First-principles data

DD-RSH-CAM run on Ca6SO2Br6 (P-31m), in the Ca6SO2Cl6 lattice finished: theoretical electronic band gap = 5.57 eV
HSE06 run on Li5PTe (P4/mmm) finished: cell volume per atom = 16.9 Å^3/atom
r2SCAN run on Pt2Ni2GeSi (P4mm) finished: density of states within about 0.2 eV of the Fermi energy = 0.122 states/eV per atom, isotropic shear modulus μ (Hill approximation) = 63.22 GPa, polycrystalline Young's modulus (Hill) = 172.7 GPa, elastic stiffness constant C11 = 275.4 GPa, elastic stiffness constant C12 = 179.9 GPa, elastic stiffness constant C13 = 165.8 GPa
HSE06 run on magnesium cadmium zinc telluride (Mg2CdZnTe4) (Cm), ε_[001] = -1.5%, uniaxial finished: theoretical electronic band gap = 2.28 eV